DFT results

formula & symmetry & system & method & remark & result \\
\hline
MnMoCo2Ni4 & P4/mmm, #123 & superlattice, 1/1 stacking & WC & - & near-Fermi-level density of states (DOS, window half-width ≈ 0.4 eV) 1.009 states/eV per atom; spin polarization near EF 10.66 %; highest spin moment of any atom 2.975 Bohr magnetons; E_MAE (easy axis > 0) 0.001 meV/atom; E_MCA/V (easy axis positive) 0.009 MJ/m³; orbital magnetic moment of the most magnetic element 0.030 Bohr magnetons \\
HfTiCo2Pd2In2 & P4mm, #99 & superlattice, 1/1 stacking & PBEsol & - & near-Fermi-level density of states (DOS, window half-width ≈ 0.4 eV) 0.656 states/eV per atom; spin polarization near EF 9.15 %; highest spin moment of any atom 0.633 Bohr magnetons \\
HfZrNi2Au2Si4 & P-4m2, #115 & superlattice, 1/1 stacking & r2SCAN-L & - & near-Fermi-level density of states (DOS, window half-width ≈ 0.4 eV) 0.365 states/eV per atom \\
Ti3Zn & Pm-3m, #221 & - & TPSS & - & near-Fermi-level density of states (DOS, window half-width ≈ 0.4 eV) 1.205 states/eV per atom \\
CdHgSn2Se2 & Pmma, #51 & superlattice, 2/2 stacking & r2SCAN-L & doubtful & near-Fermi-level density of states (DOS, window half-width ≈ 0.4 eV) 0.163 states/eV per atom \\
TiTaV2Ge2 & P4mm, #99 & - & PBEsol & - & near-Fermi-level density of states (DOS, window half-width ≈ 0.4 eV) 0.531 states/eV per atom \\
AgCuIn2 & P-6m2, #187 & - & optB86b-vdW & - & near-Fermi-level density of states (DOS, window half-width ≈ 0.4 eV) 0.334 states/eV per atom \\
NbPd4 & I4/m & - & LDA & - & near-Fermi-level density of states (DOS, window half-width ≈ 0.4 eV) 0.808 states/eV per atom \\
NbNi2 & Immm, #71 & - & WC & - & near-Fermi-level density of states (DOS, window half-width ≈ 0.4 eV) 0.747 states/eV per atom \\
WIr2 & C2/m, #12 & - & PBEsol & - & near-Fermi-level density of states (DOS, window half-width ≈ 0.4 eV) 0.809 states/eV per atom \\
La2Cu2Zn4SiGe & Pmm2 & 1 + 1 superlattice & r²SCAN & - & near-Fermi-level density of states (DOS, window half-width ≈ 0.4 eV) 0.352 states/eV per atom \\
CoNiPt2 & Pmmm, #47 & superlattice, 2/2 stacking & r²SCAN & - & near-Fermi-level density of states (DOS, window half-width ≈ 0.4 eV) 0.932 states/eV per atom; spin polarization near EF -61.15 %; highest spin moment of any atom 2.147 Bohr magnetons \\
Ni2TeSe3S3 & P-31m, #162 & superlattice, 2/2 stacking & HSE06 & - & near-Fermi-level density of states (DOS, window half-width ≈ 0.4 eV) 0.492 states/eV per atom \\
Ti2Co2Ni2GaAl & P-4m2, #115 & - & PBEsol & - & near-Fermi-level density of states (DOS, window half-width ≈ 0.4 eV) 0.882 states/eV per atom \\
Ce2Au2SiGe & P3m1, #156 & superlattice, 1/1 stacking & r2SCAN+SOC & doubtful: the cells may be in different spin or electronic states, so their differences needn't come from the stated change & near-Fermi-level density of states (DOS, window half-width ≈ 0.4 eV) 0.799 states/eV per atom; highest spin moment of any atom 0.934 Bohr magnetons; largest absolute orbital contribution to an atom's magnetic moment 0.207 Bohr magnetons \\
Ca2Rh2SiGeN2 & P21/m, #11 & superlattice, 2/2 stacking & HSE06 & - & near-Fermi-level density of states (DOS, window half-width ≈ 0.4 eV) 0.139 states/eV per atom \\